| formula | space group | system | method | remark | result |
|---|---|---|---|---|---|
| gaseous SiMe2(iBu)⁺ | - | singlet, cation of: isobutyldimethylsilicon | ωB97X-D3(BJ) | - | q_Hirshfeld(Si) 0.62 e; q_Hirshfeld per Me ligand 0.07 e; Hirshfeld charge on the isobutyl ligand 0.25 e |
| InGaZnO₄ (amorphous, low density, 5.53 g/cm³) | - | H atom (of a hydroxyl; nearest O at 0.972 and 2.15 Å; its O has Ga at 1.95 Å (which has 4 O), Zn at 2.19 Å (4 O), In at 2.39 Å (6 O)) at interstitial H (charge -1; as a hydroxyl; nearest metals In at 2.5 Å, Ga at 2.5 Å, Ga at 2.6 Å, Zn at 2.6 Å and In at 3.1 Å) | LAK on r²SCAN geometries | such values missed their lab check, which had only other elements; a learned potential made the glass; metals trap two of the electrons, and in HSE06 such forms are almost never as stable as charge +1; includes a lasting rearrangement of the glass | quadrupolar coupling C_Q(²H) 0.278 MHz; asymmetry ηQ of the quadrupole coupling tensor 0.03 |
| structurally rearranged OH-functionalized amorphous Al₂O₃ that has adsorbed 0.9 HCl molecules per square nanometer | - | reaction HCl(g) → HCl(surface, split or whole), periodic surface cell, 1.11 nm² in area | HSE06//r²SCAN+rVV10 | not checked against measurements; a rebuilt layer, which a real surface needn't reach; one patch of a glass that a learned potential made | mean differential reaction energy over the range from zero to this coverage -1.02 eV |
| the reaction MoO2Br2* + Si* → MoO2Br* + SiBr* on Si-terminated tetragonal MoSi2(112) precovered with 12.1 O per nm² | - | 1.24 nm² cell | harmonic transition-state theory on rev-vdW-DF2 | this method missed its lab check on clean surfaces' barriers; the surface itself rearranges; the layer rearranges into a higher form than its reference, and a lower one may exist; it may split as it lands; the layer has a lower arrangement that the search missed; the barrier may be too high, as the path starts above the reactants' lowest state; the saddle has no imaginary mode on a rigid slab; may include a further rebuilding of the surface | log10 k_fwd (s⁻¹ per site, unit coverages) at 200 °C -19.0; log10 k_fwd (s⁻¹ per site, unit coverages) at 300 °C -13.9; log10 k_fwd (s⁻¹ per site, unit coverages) at 400 °C -10.3 |
| attack of aqueous OH⁻ on the SiGe cluster model Si(GeH₃)(SiH₃)(OH)-SiH₃ with cleavage of the Si–Si bond | - | extra explicit waters: 3, etchant: 1 M, mechanism: associative | ωB97M-V/C-PCM//B3LYP-D4 | this method missed its lab check; the change with temperature is unreliable | lg(k/s⁻¹) per bond from Eyring theory at 80 °C and c(etchant) = 1 mol/L 5.5 |
| diamond-cubic Ge | Fd-3m | As on Ge's site next to interstitial F, at the measured lattice, charge 0, atom: As with 4 Ge at 2.48 to 2.67 Å, part of the defect | r²SCAN | - | ground-state partial charge on arsenic from Bader analysis -0.43 e |
| Ir(111), with a quarter layer of O in fcc hollows (2×2) | - | Cl atom (bonded to W, and to Ir of the surface; one of 2 alike) of intact adsorbed WCl5, coverage 0.98 per nm² | r²SCAN ΔSCF on r²SCAN+rVV10 geometries | not checked against measurements; a bond of the surface opens | Cl 2p3/2 XPS chemical shift referenced to Cl bonded to H in the free HCl molecule after addition of the adsorbate-free surface's work function -3.45 eV; initial-state contribution to the Cl 2p3/2 core-level shift relative to Cl bonded to H in gas-phase HCl, with the work function of the adsorbate-free surface added 0.87 eV; screening term in ΔEB(Cl 2p3/2) relative to H-bound Cl in HCl(g), with the adsorbate-free work function φ added to the Fermi-referenced EB -4.32 eV |
| reaction Cu(CF3C(O)CC(CF3)O)(cod)* → Cu(cod)* + CF3C(O)CC(CF3)O* on Al-terminated θ-CuAl2(001) | - | cod: 1,5-cyclooctadiene | r²SCAN+rVV10//rev-vdW-DF2 | the same calculation in rev-vdW-DF2 missed its lab check; the barrier may be far too high, as the path may not begin at the reactant's lowest pose | ETS − EIS, with the adsorbed reactant as initial state 0.80 eV |